Simulation summary

Q: What does PBEsol give for sphalerite-structure AlN:Sc (58.3 at.% of cations) (zero pressure, one Sc₂₈Al₂₀N₄₈ SQS) (remark: the same calculation in HSE06 missed its lab check)?
A: The calculated band gap (counting any defect levels) is 2.5 eV.

Task: estimate the HSE06 on r2SCAN+rVV10 geometries result for polar orthorhombic (Pca21) Hf0.5Zr0.5O2 with Al on 12.5% of the cation sites and F on 6.25% of the anion sites (stress-free, one quasi-random Hf14Zr14Al4O60F4 cell, uniform polarization reversal with oxygen crossing the cation planes, through Pbcm) (remark: a more distorted form of the stress-free polar phase is lower).
Answer: calculated band gap (at the transition state) 5.5 eV

Q: What does HSE06 give for wurtzite GaN with 4.17% Mg on the cation sublattice and 4.17% O on the anion sublattice (zero pressure, one Ga₄₆Mg₂N₄₆O₂ SQS) (remark: this method missed its lab check)?
A: The calculated band gap (counting any defect levels) is 3.1 eV.

Q: What does r2SCAN+rVV10 give for layered hexagonal (held flat) Al0.83Sc0.17N with La on 12.5% of the cation sites (stress-free, one quasi-random Al34Sc8La6N48 cell) (remark: the same calculation in HSE06 missed its lab check)?
A: The calculated band gap (counting any defect levels) is 1.9 eV.

Task: estimate the r2SCAN result for the P21/c monoclinic phase of HfO₂ with Y dopants at 18.8% of cation sites and charge-neutralizing O vacancies at 4.69% of sites (zero pressure, one Hf₂₆Y₆O₆₁ SQS) (remark: not checked against measurements).
Answer: calculated band gap (counting any defect levels) 4.3 eV

Task: estimate the HSE06 on r2SCAN+rVV10 geometries result for a (111) superlattice of perovskite SrTiO3 and SrZrO3 (1 and 1 cation planes in turn, stress-free, space group P21/c) (remark: not checked against measurements).
Answer: calculated band gap 4.3 eV

Task: estimate the PBEsol result for wurtzite Al₀.₇₅Sc₀.₂₅N with 16.7% La on the cation sublattice ((0001) film, equibiaxial strain -1%, one SQS realization, cell contents Al₂₈Sc₁₂La₈N₄₈) (remark: the same calculation in HSE06 missed its lab check).
Answer: calculated band gap (counting any defect levels) 2.1 eV

Task: estimate the HSE06 result for HfO₂ in the polar orthorhombic Pca2_1 structure with Gd replacing 3.12% and Sc replacing 3.12% of the cations, charge-balanced by vacancies on 1.56% of the O sites (zero pressure, one Hf₃₀GdScO₆₃ SQS) (remark: not checked against measurements; 4f levels left out).
Answer: calculated band gap (counting any defect levels) 5.2 eV